Relaxed structures from a DFT study of anatase TiO2 with 2 Mg for Ti and 4 Sb for Ti in 12 formula units; lowest arrangement found, stress-free

They can include metastable forms, forms that only their symmetry keeps from distorting, and reference structures, such as a clean host or a free molecule. Many lattices were held, and may come from another functional. Learned potentials proposed many of the starting structures, and made any amorphous part.

A crystal, started in the anatase structure (2 Mg, 24 O, 4 Sb and 6 Ti atoms), loosely relaxed in PBEsol with the lattice free:
36
Lattice="7.7139 0.0005 -0.0069 1.9246 5.7927 4.8771 1.9238 -5.797 4.8826" pbc="T T T"
Sb 0.024 0.044 0.041
O 3.861 0.036 1.992
O 7.709 -0.016 2.057
Ti 3.752 -2.056 2.395
Sb 7.732 -1.969 2.436
Ti 3.871 1.945 2.526
Ti 7.71 2.108 2.495
O 5.768 -1.969 2.808
O 1.944 -1.942 2.78
O 1.929 1.915 2.899
O 5.79 1.962 2.882
O 7.69 -1.96 4.429
O 3.877 -1.946 4.35
O 3.859 1.929 4.443
O 7.718 1.914 4.469
Ti 1.918 1.799 4.825
Mg 1.969 -1.938 4.918
Sb 5.746 -1.92 4.858
Ti 5.81 1.862 4.859
Sb 5.776 5.775 4.883
O 5.783 0.02 5.192
O 5.766 -3.877 5.309
O 9.653 0.049 5.346
O 5.807 3.844 5.283
O 9.629 3.841 5.295
O 9.666 -3.877 5.435
O 5.764 -2.021 6.838
O 5.761 1.98 6.802
O 9.647 1.92 6.853
O 9.662 -1.919 7.031
Mg 5.777 0.003 7.286
Ti 9.65 -0.013 7.275
O 3.766 0.034 7.826
O 7.805 0.008 7.796
O 5.781 -0.042 9.358
O 9.646 0.026 9.379

A crystal, started in the anatase structure (MgTi3Sb2O12), loosely relaxed in PBEsol with the lattice free:
{"group": "P-1", "cell": {"a": 7.706, "b": 7.817, "c": 7.843, "alpha": 95.98, "beta": 104.21, "gamma": 104.26}, "sites": [["Mg", "2i", 0.1883, 0.7947, 0.963], ["O", "2i", 0.0824, 0.5822, 0.7486], ["O", "2i", 0.0847, 0.923, 0.4176], ["O", "2i", 0.1004, 0.2633, 0.0911], ["O", "2i", 0.2097, 0.3328, 0.5018], ["O", "2i", 0.2099, 0.0092, 0.8354], ["O", "2i", 0.2134, 0.6815, 0.1825], ["O", "2i", 0.285, 0.3249, 0.8258], ["O", "2i", 0.2945, 0.6687, 0.5038], ["O", "2i", 0.2969, 0.0152, 0.1764], ["O", "2i", 0.4152, 0.077, 0.586], ["O", "2i", 0.4184, 0.4249, 0.2489], ["O", "2i", 0.4251, 0.7387, 0.913], ["Sb", "2i", 0.188, 0.4675, 0.292], ["Sb", "2i", 0.3101, 0.5381, 0.7103], ["Ti", "2i", 0.1852, 0.106, 0.6309], ["Ti", "2i", 0.3088, 0.2036, 0.0366], ["Ti", "2i", 0.316, 0.8979, 0.3635]]}

A crystal, started in the anatase structure (MgTi3Sb2O12), loosely relaxed in PBEsol with the lattice free:
{"group": "P-1", "cell": {"a": 7.749, "b": 7.793, "c": 7.795, "alpha": 95.04, "beta": 104.68, "gamma": 104.62}, "sites": [["Mg", "2i", 0.1912, 0.7939, 0.9613], ["O", "2i", 0.0788, 0.5794, 0.74], ["O", "2i", 0.0856, 0.9184, 0.4251], ["O", "2i", 0.0892, 0.2586, 0.0899], ["O", "2i", 0.2124, 0.0141, 0.8335], ["O", "2i", 0.2135, 0.677, 0.1804], ["O", "2i", 0.2143, 0.3343, 0.5071], ["O", "2i", 0.2875, 0.3358, 0.8268], ["O", "2i", 0.2932, 0.6657, 0.5044], ["O", "2i", 0.2947, 0.0087, 0.1789], ["O", "2i", 0.4163, 0.0811, 0.5811], ["O", "2i", 0.4165, 0.7399, 0.9099], ["O", "2i", 0.4213, 0.4209, 0.2503], ["Sb", "2i", 0.1918, 0.4645, 0.296], ["Sb", "2i", 0.3136, 0.2119, 0.0417], ["Ti", "2i", 0.1885, 0.1167, 0.6182], ["Ti", "2i", 0.2962, 0.5441, 0.7141], ["Ti", "2i", 0.3143, 0.8864, 0.3728]]}

A crystal, started in the anatase structure (2 Mg, 24 O, 4 Sb and 6 Ti atoms), loosely relaxed in PBEsol with the lattice free:
36
Lattice="7.689 -0.0008 -0.0038 1.9192 5.8236 4.8946 1.9205 -5.7965 4.8613" pbc="T T T"
Mg 0.057 -0.011 0.04
O 3.835 0.018 1.98
O 7.72 -0.025 2.153
Sb 3.867 1.965 2.437
Mg 3.862 -1.985 2.456
Ti 7.674 -1.923 2.458
Ti 7.688 1.75 2.453
O 1.859 -1.989 2.927
O 5.862 -1.964 2.929
O 5.804 1.911 2.875
O 1.918 1.973 2.896
O 3.861 1.972 4.432
O 7.683 -1.935 4.515
O 7.705 1.968 4.453
O 3.877 -1.892 4.556
Ti 5.744 -1.81 4.805
Sb 1.943 -1.957 4.891
Ti 5.829 2.012 4.948
Ti 9.57 2.099 4.892
O 5.795 3.861 5.223
O 5.766 -3.83 5.277
O 5.796 0.011 5.262
O 9.607 0.046 5.299
O 9.639 -3.853 5.409
O 9.61 3.832 5.385
O 5.809 -1.906 6.844
O 5.767 1.881 6.814
O 9.605 -1.913 6.915
O 9.628 1.952 6.873
Ti 5.675 0.055 7.237
Sb 9.64 0.029 7.308
O 3.875 0.014 7.655
O 7.681 0.058 7.684
O 5.795 0.014 9.22
O 9.598 0.041 9.305
Sb 7.656 0.003 9.733

A crystal, started in the anatase structure (MgTi3Sb2O12), loosely relaxed in PBEsol with the lattice free:
{"group": "Cc", "cell": {"a": 10.428, "b": 11.616, "c": 7.72, "beta": 111.48}, "sites": [["Mg", "4a", 0.4951, 0.1664, 0.0046], ["O", "4a", 0.0422, 0.0008, 0.2733], ["O", "4a", 0.0444, 0.3331, 0.2707], ["O", "4a", 0.0512, 0.336, 0.7802], ["O", "4a", 0.2049, 0.0024, 0.6041], ["O", "4a", 0.21, 0.3376, 0.1034], ["O", "4a", 0.2154, 0.335, 0.6103], ["O", "4a", 0.2784, 0.1684, 0.8917], ["O", "4a", 0.2902, 0.1681, 0.3937], ["O", "4a", 0.2963, 0.4996, 0.8996], ["O", "4a", 0.4444, 0.0011, 0.4745], ["O", "4a", 0.4529, 0.3383, 0.9806], ["O", "4a", 0.4581, 0.3345, 0.4785], ["Sb", "4a", 0.2502, 0.336, 0.377], ["Sb", "4a", 0.4989, 0.1624, 0.4965], ["Ti", "4a", 0.0059, 0.0111, 0.5058], ["Ti", "4a", 0.2442, 0.0149, 0.8747], ["Ti", "4a", 0.2534, 0.3323, 0.8627]]}

A crystal, started in the anatase structure (MgTi3Sb2O12), relaxed in PBEsol with the lattice free:
{"group": "P-1", "cell": {"a": 7.723, "b": 7.798, "c": 7.808, "alpha": 95.51, "beta": 104.22, "gamma": 104.18}, "sites": [["Mg", "2i", 0.3159, 0.5375, 0.7058], ["O", "2i", 0.0822, 0.587, 0.7541], ["O", "2i", 0.0839, 0.9191, 0.4182], ["O", "2i", 0.0848, 0.2472, 0.0793], ["O", "2i", 0.2059, 0.3209, 0.4935], ["O", "2i", 0.2062, 0.9997, 0.8313], ["O", "2i", 0.2084, 0.6683, 0.1665], ["O", "2i", 0.2887, 0.3157, 0.8267], ["O", "2i", 0.2891, 0.9923, 0.1646], ["O", "2i", 0.2907, 0.6664, 0.4837], ["O", "2i", 0.4082, 0.407, 0.2355], ["O", "2i", 0.4134, 0.0749, 0.582], ["O", "2i", 0.4214, 0.7572, 0.9214], ["Sb", "2i", 0.1891, 0.7929, 0.9571], ["Sb", "2i", 0.1911, 0.4535, 0.2911], ["Ti", "2i", 0.1825, 0.1269, 0.6183], ["Ti", "2i", 0.315, 0.8826, 0.384], ["Ti", "2i", 0.3253, 0.2138, 0.0283]]}

A crystal, started in the anatase structure (MgTi3Sb2O12), relaxed in r2SCAN+rVV10 with the lattice free:
{"group": "P-1", "cell": {"a": 7.713, "b": 7.765, "c": 7.776, "alpha": 95.77, "beta": 104.26, "gamma": 104.24}, "sites": [["Mg", "2i", 0.3156, 0.5383, 0.7059], ["O", "2i", 0.0811, 0.5861, 0.7527], ["O", "2i", 0.0833, 0.918, 0.4171], ["O", "2i", 0.0835, 0.2468, 0.0793], ["O", "2i", 0.2057, 0.9982, 0.8305], ["O", "2i", 0.2057, 0.3211, 0.4924], ["O", "2i", 0.2067, 0.6653, 0.1636], ["O", "2i", 0.2888, 0.9927, 0.1644], ["O", "2i", 0.2891, 0.3184, 0.8286], ["O", "2i", 0.2909, 0.6667, 0.4851], ["O", "2i", 0.409, 0.409, 0.2379], ["O", "2i", 0.4139, 0.076, 0.583], ["O", "2i", 0.4209, 0.7579, 0.922], ["Sb", "2i", 0.189, 0.7924, 0.9568], ["Sb", "2i", 0.1911, 0.4541, 0.2916], ["Ti", "2i", 0.1829, 0.1284, 0.6197], ["Ti", "2i", 0.3143, 0.8824, 0.3843], ["Ti", "2i", 0.3257, 0.2145, 0.0298]]}

A crystal, started in the anatase structure (MgTi3Sb2O12), relaxed in LDA with the lattice free:
{"group": "P-1", "cell": {"a": 7.655, "b": 7.728, "c": 7.741, "alpha": 95.52, "beta": 104.2, "gamma": 104.17}, "sites": [["Mg", "2i", 0.3156, 0.5376, 0.7062], ["O", "2i", 0.0821, 0.5861, 0.7537], ["O", "2i", 0.084, 0.9197, 0.4175], ["O", "2i", 0.0853, 0.2478, 0.0798], ["O", "2i", 0.2056, 0.9999, 0.831], ["O", "2i", 0.2058, 0.3214, 0.4943], ["O", "2i", 0.2085, 0.6688, 0.1671], ["O", "2i", 0.2886, 0.3168, 0.8274], ["O", "2i", 0.289, 0.9934, 0.1644], ["O", "2i", 0.2911, 0.6678, 0.4856], ["O", "2i", 0.4093, 0.408, 0.2368], ["O", "2i", 0.4139, 0.0755, 0.5835], ["O", "2i", 0.4212, 0.757, 0.9211], ["Sb", "2i", 0.1889, 0.7928, 0.9569], ["Sb", "2i", 0.1916, 0.4547, 0.2926], ["Ti", "2i", 0.1829, 0.127, 0.6196], ["Ti", "2i", 0.3149, 0.8835, 0.3844], ["Ti", "2i", 0.325, 0.2143, 0.0297]]}
